{"formula": "fluorinated monoclinic HfO2(-111) surface (18.3 F/nm²)", "case": "Cl atom (bonded to Ta; Cl-Ta 2.29 Å; one of 2 alike) of intact adsorbed TaCl5, adsorbed at a surface density of 0.76 × 10¹⁴ per cm²", "xc": "r2SCAN+rVV10", "remark": "the surface is metastable, as it has a lower form; partly dissociated, with a bond stretched by over 18%; a bond of the surface opens", "height above the adsorbate-free surface's top heavy atom [Å]": 2.0}